KNi2TeSe in I4mm, double counting: fixed, kelvin: 300 | PBEsol+DMFT at 300 K with a fixed double counting, paramagnetic | DMFT-calculated electronic gap of the paramagnet: 0.0 eV | DMFT mass enhancement: 1.9 | DMFT electronic specific heat coefficient per formula unit: 27.6 mJ/(mol K²) | largest long-lived local moment of the paramagnet along a single axis from dynamical mean-field theory: 0.2 Bohr magnetons | largest equal-time local moment ⟨m_z²⟩^(1/2) from dynamical mean-field theory (DMFT): 1.04 Bohr magnetons